wurtzite GaN, pair made of P incorporated on the N sublattice and Ca incorporated on the Ga sublattice, charge +1, atom: P with 1 N at 1.82 Å, 3 Ga at 2.16 to 2.28 Å and 1 Ca at 2.64 Å, part of the defect
functional: r2SCAN ΔSCF
remark: such values missed their lab check, which had only other elements
P 2p core-level shift with respect to P_Ga in the +2 charge state: -4.19 eV
initial-state contribution to the P 2p core-level shift relative to substitutional P on the Ga site in charge state +2: -3.66 eV
P 2p XPS shift due to final-state effects (referenced to phosphorus substituting for gallium in the +2 charge state): -0.53 eV

zincblende InP, Os incorporated on the In sublattice, charge +1, atom: P with 1 Os at 2.27 Å and 3 In at 2.64 Å, 2.3 Å from the defect
functional: PBEsol ΔSCF on r2SCAN geometries
remark: such values missed their lab check, which had only other elements; one k-point can split like atoms by about 0.3 eV
binding-energy shift of the P 2p photoemission peak from its position in the defect-free material: 0.59 eV